First-principles data

Crystal; Symmetry; System; Theory; Remark; Formation enthalpy [eV]
Hf₃S₂SeTe₃; -; neutral S vacancy in a sheet, 36-atom cell, from the pure elements; DFT-PBEsol; -; 4.08
LaFeCoB₂; No. 119; neutral Co-on-B antisite defect, 25-atom cell, from the pure elements; DFT-r2SCAN; -; 2.97
Ba₈Rh₃Ag; No. 166; neutral Ba self-interstitial, 24-atom cell, from the pure elements; SevenNet-l3i5 (machine-learned potential); doubtful: it relaxed to a cell whose proportions differ from the given one's by over 8%; 0.69
Mg2Ge3O8; P63mc; neutral O vacancy (next to 3 Ge and 1 Mg), 26-atom cell, from the pure elements; revTPSS; doubtful: it includes the strain energy of another functional's geometry; 5.26
Ga2Al5P7; Imm2; neutral Al interstitial, 28-atom cell, from the pure elements; DFT (LDA); doubtful: it includes the strain energy of another functional's geometry; 3.41
Sc₄AgZnGa₂; No. 166; neutral Ga vacancy, 32-atom cell, from the pure elements; DFT-PBEsol; -; 2.42
In₄Sn₅; No. 139; neutral Sn vacancy (next to 6 In and 6 Sn), 27-atom cell, In-rich; DFT-PBEsol; -; 0.49
K₂FeO₆I; No. 225; neutral O vacancy, 40-atom cell, from the pure elements; rVV10; "not the ground state; doubtful: it includes the strain energy of another functional's geometry"; 0.93
Ti₇Co₃; No. 186; neutral Ti vacancy (site 3 of 3), 40-atom cell, Ti-rich; DFT-HSE06; doubtful: it includes the strain energy of another functional's geometry; 2.31
Au₃Al₂; No. 166; neutral Au vacancy (12-fold site), 35-atom cell, Au-rich; MACE-MPA-0 (machine-learned potential); -; 0.79
CaYIr2Ga; C2; neutral Ir vacancy, 35-atom cell, from the pure elements; DFT-PBEsol; -; 1.63
Ca₂SnS₄; No. 40; neutral S vacancy (site 3 of 3), 28-atom cell, from the pure elements; DFT (LDA); -; 1.48
MgMnO2; C2/m; neutral Li interstitial, 32-atom cell, from the pure elements; DFT-PBEsol; -; 2.73
CsCrVCl₆; No. 149; neutral Cl vacancy, 27-atom cell, from the pure elements; SCAN+rVV10; doubtful: it includes the strain energy of another functional's geometry; 3.15
TaFePt₁₄; No. 123; neutral Fe-on-Pt antisite defect (site 3 of 5), 32-atom cell, from the pure elements; DFT-r2SCAN; -; -0.47
TiCo₂NiSi₂; No. 31; neutral Ni-on-Ti antisite defect, 24-atom cell, from the pure elements; DFT (LDA); doubtful: it includes the strain energy of another functional's geometry; 1.29
Y₂H₂BrI₃; No. 156; neutral interstitial Ar, 32-atom cell, from the pure elements; r²SCAN+D3(BJ); -; 1.82
La₃IrPd₂Sn₃; No. 189; neutral Sn self-interstitial, 27-atom cell, from the pure elements; PET-OMAD-S (machine-learned potential); -; 2.28
Cd₂Zn₄SeTe₅; No. 1; neutral Te vacancy (site 5 of 5), 24-atom cell, from the pure elements; r²SCAN+SOC; doubtful: it includes the strain energy of another functional's geometry; 2.78
AgGeTaO₅; No. 15; neutral Ge vacancy, 32-atom cell, from the pure elements; MACE-MPA-0 (machine-learned potential); -; 7.41
AgCuAl₆; No. 225; neutral interstitial O, 32-atom cell, from the pure elements; DFT (LDA); doubtful: it includes the strain energy of another functional's geometry; -4.12
SrSnS2; Pmn21; neutral Sn vacancy, 32-atom cell, from the pure elements; LAK; doubtful: it includes the strain energy of another functional's geometry; 0.31
Ca₃NTe; No. 221; neutral N self-interstitial, 40-atom cell, from the pure elements; MACE-MPA-0 (machine-learned potential); -; -0.11
ZrNiAuAl; P-6m2; neutral Zr vacancy (8-fold site), 32-atom cell, from the pure elements; DFT-HSE06; doubtful: it includes the strain energy of another functional's geometry; 3.43
PdNb₂S₂Se₄; No. 12; neutral Se vacancy (next to 2 Nb and 1 Pd), 27-atom cell, from the pure elements; r²SCAN+rVV10; -; 2.61
SrGd₂Al₂O₇; No. 139; neutral O vacancy (site 2 of 3), 48-atom cell, from the pure elements; DFT-r2SCAN; -; 6.61
Cd3ZnTe4; Pm; neutral Cd-on-Zn antisite, 32-atom cell, from the pure elements; r²SCAN+D3(BJ); doubtful: it includes the strain energy of another functional's geometry; -0.14
SnSi₄C₂Ge₃; No. 8; neutral C self-interstitial, 30-atom cell, from the pure elements; PET-OMat-S (machine-learned potential); -; 1.08
Y₈CuTe₄Se₃; No. 166; neutral Y vacancy (next to 1 Cu, 2 Se and 3 Te), 32-atom cell, from the pure elements; DFT-PBEsol; -; 1.95
RhPt2; I4/mmm; neutral Pt vacancy, 27-atom cell, Pt-rich; PET-OMAD-S (machine-learned potential); -; 1.42
YPd₄Zn₈; No. 12; neutral Zn-on-Pd antisite defect, 26-atom cell, from the pure elements; DFT-PBEsol; -; 0.84
CaMn₆As₄; No. 187; neutral Mn vacancy (11-fold site), 33-atom cell, from the pure elements; DFT (LDA); "not the ground state; doubtful: it includes the strain energy of another functional's geometry"; 0.99